Simulation summary

DFT (r2SCAN) gives triclinic Al2Cd2ZnS6 (space group No. 1) a formation energy per atom of -1.0 eV per atom.
DFT (r2SCAN) predicts that tetragonal Ni3Ti5 (space group No. 123) has an incompressibility of 152 GPa.
DFT-LDA gives L12 CrPt3 (space group Pm-3m) (remark: without LO-TO splitting) a top zone-centre optical mode of 209 cm⁻¹.
SevenNet-l3i5 (machine-learned potential) gives Zr2TiMnAl3 (space group P6mm) (remark: doubtful: this method may have relaxed the cell to another structure than the given one) an incompressibility of 121 GPa.